Simulation summary

| compound | space group | experiment | theory | result |
|---|---|---|---|---|
| Cs2PtH6 | No. 225 | - | r²SCAN | volumetric mass density 4.29 g/cm^3; E_hull (compound itself excluded from the hull) -97 meV atom⁻¹; crystal binding energy relative to isolated atoms 2.82 eV atom⁻¹ |
| Ba2SrBN3 | No. 99 | - | r2SCAN+rVV10 | volume per atom 19.8 A^3/atom |
| Ag3I2Br | No. 164 | - | HSE06 | theoretical Eg 1.96 eV |
| Zr2AgCd | No. 123 | - | optB86b-vdW | volume per atom 20.1 A^3/atom |
| KAg4F4 | No. 87 | - | r²SCAN | theoretical Eg 0.00 eV |
| CaCd(SeO3)2 | No. 14 | - | r²SCAN | E_form -1.56 eV atom⁻¹ |
| VCoAs2 | No. 164 | - | r²SCAN | volume per atom 15.0 A^3/atom |
| RaCd2As2 | No. 139 | - | HSE06 with spin-orbit coupling | theoretical Eg 0.55 eV |
| RbBaNiO3 | P21/m | - | HSE06 | net spin moment 0.00 μ_B/atom |
| K2OsO2Cl4 | No. 139 | - | HSE06 | theoretical Eg 3.34 eV |
| YCuSe2 | P3m1 | YCuSe2 (trigonal, P-3): density 5.57 g/cm³ (X-ray) | r²SCAN | volumetric mass density 5.58 g/cm^3; E_hull (compound itself excluded from the hull) 12 meV atom⁻¹; crystal binding energy relative to isolated atoms 4.69 eV atom⁻¹ |
| NiFe2F6 | P1 | - | r2SCAN+U | net spin moment 0.67 μ_B/atom |
| Mo2Mn4ZnAl | No. 166 | - | PBE | net spin moment 0.37 μ_B/atom |
| ordered Hg0.5Cd0.5Se | No. 115 | - | HSE06 | theoretical Eg 0.64 eV |
| CsFeMo2O8 | No. 164 | - | r2SCAN+U | E_form -1.91 eV atom⁻¹ |
| BeSO4 (beryllium sulfate) | No. 7 | - | HSE06 | theoretical direct gap Eg^dir 9.10 eV |